amorphous Ta2O5 with 4.7×10¹⁴ OH/cm², reaction [C2H5O]* + MoO2Cl2 → Cl* + [C2H5O]MoO2Cl at a full inhibitor layer of ethanol (bound by EtOH + OH* → C2H5O* + H2O; 4.7 per nm²), at a gas pressure of 10 Pa, in a 1.27 nm² simulation cell | transition-state theory on rev-vdW-DF2//r2SCAN+rVV10 (remark: not checked against measurements; from a constrained structure, not a true saddle; one patch of a glass that a learned potential made; the products lie above the transition state; the slab has a lower form; with estimated vibrations) | activation energy for reaction out of the adsorbed state from the Arrhenius equation at 400 °C: 0.32 eV | log10[k(400 °C)/s⁻¹] for the adsorbed precursor state reacting: 10.8 | log10 of the reaction probability at 400 °C: -3.2
SiH2F2 on Si-terminated NbSi2(10-12) | optB88-vdW//rev-vdW-DF2 (remark: the same calculation in rev-vdW-DF2 missed its lab check on binding energies; some starts fell apart, so it may be short-lived) | adsorption Gibbs free energy ΔG_ads(T, p) at T = 200 °C and p = 10 Pa, harmonic approximation: 0.54 eV | adsorption Gibbs free energy ΔG_ads(T, p) at T = 300 °C and p = 10 Pa, harmonic approximation: 0.80 eV | adsorption Gibbs free energy ΔG_ads(T, p) at T = 400 °C and p = 10 Pa, harmonic approximation: 1.05 eV
InP(110) surface without adsorbates, reaction Ga(C2H5)3(g) → Ga(C2H5)2* + C2H5* (dissociative adsorption; Ga(C2H5)2 goes to the P atom and C2H5 to the In atom) at two top atoms that surface each other across a trough (bare In and bare P), slab model with a 1.47 nm² lateral cell | ωB97M-V//r2SCAN+rVV10 (remark: not checked against measurements) | adsorption energy prior to reaction, negative for binding: -1.52 eV | reaction energy relative to the separated reactants: -1.42 eV
oxygen vacancy near the interface between nitrided SiO2 and the polar faces of 4H-SiC, in amorphous SiO2, 1.5 Å from interface 2 (nitrided SiO2 on C-face 4H-SiC(000-1)), site bonded to 2 Si | hybrid DFT (HSE06) (remark: one site in one model; shallow levels aren't counted) | trap charge state in equilibrium with EF at Ev of 4H-SiC: 2 e | stable charge state at the CBM of 4H-SiC: 0.00 e
chlorine substituting for oxygen in amorphous indium gallium zinc oxide (In:Ga:Zn = 1:4:1), at an O site with original Ga–O bond lengths of 1.88, 1.89 and 2.00 Å, EF at the CBM, referenced to ½Cl2 and ½O2 | HSE06 (relaxed in HSE06) (remark: a learned potential made the glass; not checked against measurements; one site in one model; may include the glass's own relaxation; the ion has left its site, so it's more like an interstitial near a neutral vacancy; includes a lasting rearrangement of the glass) | defect formation energy, q = -1: 3.15 eV
initially bare Ru(10-10), after adsorbing 6.5 O per nm², 0.92 nm² cell | rev-vdW-DF2//r2SCAN+rVV10 (remark: r2SCAN+rVV10 missed its lab check on level shifts; r2SCAN+rVV10's magnetism here may be an artefact) | work function Φ: 5.81 eV | ΔΦ relative to the unmodified surface: 0.80 eV
amorphous In-Ga-Zn oxide (In:Ga:Zn = 1:2:1), Ga atom (bonded to 4 O at 1.83 to 1.88 Å) (the higher in coupling of 2 such), defect-free, quenched sample 2 | HSE06 on r2SCAN geometries (remark: such values missed their lab check; a learned potential made the glass) | ⁷¹Ga C_Q: 11.8 MHz
unpassivated, adsorbate-free Si(001) surface, 2×1, reaction AsH2C(CH3)3(g) → AsHC(CH3)3* + H* (dissociative adsorption; AsHC(CH3)3 goes to the Si atom and H to the Ge atom) at the two atoms of one dimer (bare Si and bare Ge), slab model with a 2.36 nm² lateral cell | RPBE//r2SCAN+rVV10 (remark: not checked against measurements) | adsorption energy prior to reaction, negative for binding: -0.61 eV | reaction energy relative to the separated reactants: -0.99 eV
SiO2-on-silicon system with (001) substrate orientation, O atom (bonded to 2 Si at 1.62 to 1.65 Å with an angle of 137°; 2.2 Å from the defect's centre; 1.9 Å into the amorphous SiO2 from the interface) at a Si dangling bond (backed by three O) with added Cl (charge 0; 2.9 Å into the amorphous SiO2 from the interface) in a stack | PBEsol ΔSCF on HSE06 geometries (remark: atoms' shifts narrowly missed their lab check; one small model of the interface) | ΔBE(O 1s) vs. the interior mean of defect-free amorphous SiO2: -0.36 eV | initial-state contribution to the O 1s core-level shift relative to the mean line position inside defect-free amorphous SiO2: 0.29 eV | final-state term in ΔEB(O 1s), taking the interior mean of the defect-free amorphous SiO2 as zero: -0.65 eV
Ti_3 on clean GaAs(110), lowest-energy configuration found, surface reaction allowed | DFT-PBEsol (remark: the same calculation in r2SCAN+rVV10 missed its lab check; an atom lies within the surface; it reacts with the surface, and a lower structure may well be missing) | energy gain per atom on clustering of isolated adatoms (positive if clustering is favourable): 1.06 eV | formation energy per atom with respect to bulk metal: 0.32 eV | energy released per atom on forming the adsorbed cluster from free gas-phase atoms (positive if exothermic): 5.50 eV
amorphous In-Zn-O with In:Zn = 5:1, In atom (bonded to 5 O; 2.78 Å from the defect) at interstitial H (charge -1; as a hydroxyl; nearest metals In at 2.6 Å, In at 2.7 Å, In at 2.8 Å, In at 2.9 Å and In at 2.9 Å) | LAK on r2SCAN geometries (remark: such values missed their lab check, which had only other elements; a learned potential made the glass; it may ionize in a larger cell; metals trap two of the electrons, and in HSE06 such forms are almost never as stable as charge +1; includes a lasting rearrangement of the glass) | nuclear quadrupole interaction constant C_Q(¹¹⁵In): -175 MHz
isolated Sn⁰–Ta⁰ atom pair, most stable electronic state found, plus sign indicates excess positive charge on the Ta side | scalar-relativistic r2SCAN | dipole moment with the atoms 1.5 Å apart: 2.57 D | dipole moment with the atoms 1.6 Å apart: 2.19 D | dipole moment with the atoms 1.8 Å apart: 0.89 D | dipole moment with the atoms 2 Å apart: 1.59 D | dipole moment with the atoms 2.2 Å apart: 2.06 D | dipole moment with the atoms 2.4 Å apart: 2.14 D
reaction AlH3(N(CH3)3)(g) + 1/2 [RhCl(CO)2]2(g) → Rh(s) + AlCl(g) + N(CH3)3(g) + 2 CO(g) + 3/2 H2(g) | ωB97M-V with measured sublimation enthalpies (remark: this method missed its lab check) | heat of reaction at 298 K (ΔH): 1.00 eV
amorphous In-Ga oxide (In:Ga = 1:2), In atom (bonded to 5 O and 1 H; to 5 O without the defect; 1.97 Å from the defect) at an O vacancy holding one H (charge +1; as H on metal; the missing O was bonded to 2 In and 1 Ga; nearest metals Ga at 1.9 Å, In at 2.2 Å, In at 2.4 Å, Ga at 3.0 Å and Ga at 3.4 Å) | DFT (r2SCAN) (remark: such values missed their lab check, which had only other elements; a learned potential made the glass; the sign means little, as η is near 1) | nuclear quadrupole interaction constant C_Q(¹¹⁵In): 206 MHz | EFG asymmetry parameter η: 0.92
clean Cu2O(111), ordered monolayer of the carboxylic acid C19H38O2 (R-COOH → RCOO* + H*, R = octadecyl, H* on a surface anion) | optB88-vdW on rev-vdW-DF2 geometries (remark: not checked against measurements; a non-stoichiometric surface may be more stable; a small difference, which magnifies errors; at one density or more, not every molecule is bonded to the surface; at one density or more, protons moved, so the layer isn't quite the equation's product; at one density or more, includes a rearrangement of the surface) | energy change per molecule added on taking the packing density from 3.23 to 4.84 per nm² (negative if energy is released): -3.4 eV
clean W(110), reaction HfCl4 → HfCl3* + Cl* at a full inhibitor layer of trimethoxy(phenyl)silane (bound by SiPh(OMe)3 → SiC9H13O3* + ½ H2; 1.3 per nm²), 1.48 nm² of surface per supercell | rev-vdW-DF2//r2SCAN+rVV10 (remark: not checked against measurements) | transition-state energy referenced to the reactants at infinite separation: -0.95 eV | activation barrier relative to the adsorbed state: 0.38 eV | change in transition-state energy on inhibition, inhibited minus uninhibited, most favourable site on each surface: 1.67 eV | ΔE, separated reactants → adsorbed products: -2.17 eV